Calculations on Na2Ag2I (R-3m) with r2SCAN+rVV10 yield a formation energy of -0.42 eV/atom. Calculations on LiAuGa2 (Fm-3m) with DFT (r2SCAN) yield a formation energy of -0.29 eV/atom.